Computed values

PW6B95-D3(BJ)//ωB97X-D3(BJ) gives the entrance-channel complex of the gas-phase HfI4 + SiH3NHSiH3 → Hf(N(SiH3)2)I3 + HI reaction (singlet; second reactant: a molecular model of an imide bridge; surface modeled: silicon nitride) (remark: not checked against measurements) an enthalpy at 298 K relative to the separated reactants of -68.9 kJ/mol.